formula, system, method, remark, "ΔE_seg (substitutional site in bulk WSi2 → TiN fracture surface, < 0 if bound) [eV]"
Mn_Si substitutional defect at the coincidence-site interface of tetragonal-phase WSi2(110) and Ti-terminated TiN(111), "one solute atom per 0.71 nm², matched at 4:9 surface cells, rotated by 0.2°, TiN strained by 1.2% and 0.4%", r2SCAN, "not checked against measurements; an idealized interface, with no sites tried inside the TiN; the conductor would break within itself first", 0.64